Calculations on a neutral N atom on C's site in H-covered diamond(111) (0.88 nm² cell) with HSE06-D3(BJ)//r²SCAN+rVV10 (remark: r2SCAN+rVV10 missed its lab check; a carrier lies partly on the slab's underside; a state is metallic, and so sensitive to the k-mesh; its electronic state is in doubt; may include the trapping of the dopant's carrier) yield a segregation energy from the eighth atomic layer to the top atomic layer, with that site's H gone to the gas as ½ H2 (negative if favourable) of -2.96 eV.